compound & symmetry & case & functional & remark & result \\
\hline
InGaZnO4 with an amorphous structure & - & Ga atom (with a share of the trapped electrons; neighbours O at 1.87, 1.92 and 1.96 Å; nearest metal Zn at 2.35 Å; 2.56 Å from the defect) at interstitial H (charge -1; as a hydroxyl; nearest metals Zn at 2.3 Å, Zn at 2.5 Å, Ga at 2.6 Å, Zn at 2.6 Å and Ga at 2.7 Å) & LAK ΔSCF on r2SCAN geometries & not checked against measurements; a learned potential made the glass; metals trap two of the electrons, and in HSE06 such forms are almost never as stable as charge +1; without the cell's charged background, about 0.2 eV higher per unit of positive charge & core-level Ga 2p binding-energy shift (relative to its element's mean in the defect-free film) -0.62 eV \\
the reaction CH3C(CH2)CHC(CH3)CH2O* → dmpd* + O* on Ru(10-11) & - & dmpd: 2,4-dimethylpentadienyl & optB88-vdW//rev-vdW-DF2 & the same calculation in rev-vdW-DF2 missed its lab check & activation barrier from the adsorbed reactant 0.58 eV \\
SiOCH, modeled as methylated amorphous SiO2 with 2.8 Si-CH3 and 1.4 OH per nm² & - & reaction MoF6 → MoF5* + F* (opening one of the surface's Si-O bonds), lateral cell area: 1.45 nm² & ωB97M-V//r2SCAN+rVV10 & not checked against measurements; one patch of a glass that a learned potential made; the slab may have a lower form & reaction energy (from the separated reactants to the adsorbed products) -0.75 eV \\
diamond cubic Si & - & sodium interstitial paired with substitutional indium, charge 0, atom: In with 4 Si at 2.45 to 2.61 Å and 1 Na at 2.59 Å, part of the defect & HSE06 ΔSCF on r2SCAN geometries & such values missed their lab check, which had only other elements; one k-point can split like atoms by about 0.3 eV & core-level In 3d binding-energy shift (relative to In on Si's site at charge -1) 0.60 eV \\
amorphous Si3N4 with 4.3 NH2 and 4.3 NH per nm² & - & reaction [C11H19O2]* + Mo(CO)6 → [C11H19O2]Mo(CO)5* + CO at a full inhibitor layer of 2,2,6,6-tetramethyl-3,5-heptanedione (enol) (bound by Hthd + NH2* → C11H19O2* + NH3; 1.7 per nm²), 1.16 nm² cell & optB88-vdW//r2SCAN+rVV10 & not checked against measurements; its edge-sharing tetrahedra may be unusually reactive; one patch of a glass that a learned potential made; the slab has a lower form & transition-state energy (relative to the separated reactants) 1.41 eV; activation barrier (from the adsorbed state) 2.00 eV; reaction energy (from the separated reactants to the adsorbed products) 1.06 eV; reaction energy (from the separated reactants to the separated products) 1.09 eV \\
monoclinic HfO2 & P21/c & interstitial C, net spin 1 μB at charge -3 and 0 μB at charge -4, in a metastable form at charge -4 & HSE06 & one charge is never the lowest (negative U); the same atoms are lower as another defect & mass-weighted displacement ΔQ between the charge states (-3/-4) 7.72 amu^½ Å; largest displacement of an atom between the charge states (-3/-4) 0.46 Å \\
a-In-Zn-O (cation ratio In:Zn = 1:1) & - & O atom (bonded to 2 In and 2 Zn; to 3 In and 1 Zn without the defect; 2.37 Å from the defect) at an O vacancy holding one H (charge +1; as H on metal; the missing O was bonded to 1 In and 3 Zn; nearest metals Zn at 1.9 Å, Zn at 2.0 Å, Zn at 2.1 Å, Zn at 2.7 Å and In at 3.0 Å) & r²SCAN & such values missed their lab check; a learned potential made the glass; includes a lasting rearrangement of the glass & quadrupole coupling C_Q of ¹⁷O -2.16 MHz; field-gradient asymmetry η 0.80 \\
SiH3OC(CH3)(CHC(CH3)(O))/Ir(211) & - & - & r2SCAN+rVV10//rev-vdW-DF2 & the same calculation in rev-vdW-DF2 missed its lab check on binding energies; a lower, chelated state may have been missed; some starts fell apart, so it may be short-lived & harmonic free energy of adsorption at 10 Pa (200 °C) -1.86 eV; harmonic free energy of adsorption at 10 Pa (300 °C) -1.55 eV; harmonic free energy of adsorption at 10 Pa (400 °C) -1.25 eV \\
reactant complex of the gas-phase ligand exchange Ru(EtCp)(dmpd) + AlH3 → RuH(dmpd) + AlH2(EtCp) & - & singlet; dmpd: 2,4-dimethylpentadienyl & PBE0-D3(BJ)//ωB97X-D3(BJ) & not checked against measurements & enthalpy at 298 K relative to the separated reactants -87.2 kJ/mol \\
m-phase HfO2(010) film between TiN(001) contacts with 3.7 added oxygen atoms per square nanometer & - & added C atom (bonded to 1 Ti at 1.88 Å and 3 Hf at 2.22 to 2.38 Å; 2.2 Å into the monoclinic HfO2(010) from the electrode's outer plane) at C on O's site (2.2 Å into the monoclinic HfO2(010) from the electrode's outer plane) in a stack & PBEsol ΔSCF on r2SCAN geometries & atoms' shifts narrowly missed their lab check; one small model of the interface; the oxide's binding energies are probably too high & core-level C 1s binding energy (from the Fermi level, calibrated to one measured line) 281.37 eV \\
dissociation of adsorbed HCOOH into adsorbed COOH and H on Mo(110) & - & - & harmonic transition-state theory on optB88-vdW//rev-vdW-DF2 & the same calculation in rev-vdW-DF2 missed its lab check on barriers & log10 of the forward rate constant in s⁻¹ (200 °C) 9.4; log10 of the forward rate constant in s⁻¹ (300 °C) 10.1; log10 of the forward rate constant in s⁻¹ (400 °C) 10.7; log10 of the backward rate constant in s⁻¹ (300 °C, per site at unit coverages) 5.5; log10 of the reaction probability per collision from the gas (300 °C) 0.0 \\
splitting of Ta(CH3)3* into Ta(CH3)2* and CH3* on the TaSi2(10-12) surface with silicon as the outermost layer & - & - & rev-vdW-DF2 & this method puts whole depositions too far uphill; the surface itself rearranges & reaction energy (each species adsorbed separately) -0.53 eV \\